DFT results

MnCoNi6 [P4/mmm], -1% uniaxial strain along [001]
functional: MEAM (force field)
volume: 11.1 Å³ per atom

RbGeI3 [P2_1/m]
functional: GGA-PBE
lattice parameter a: 6.853 Å
lattice constant b: 8.452 Å
lattice constant c: 8.512 Å
ρ: 3.864 g/cm3
avg. NN distance rNN: 2.968 Å
conventional unit cell angle β: 110.1 deg

Sn2GeMgO4, 2D sheet, +0.8% uniaxial strain along a shortest lattice vector
functional: HSE06@PBE
remark: doubtful
E_vac − E_CBM: 1.97 eV

ScAlO3 [R32], +1.5% biaxial strain in the (10-10) plane, other dimensions held
functional: DFT-LDA
calculated lowest direct bandgap: 4.250 eV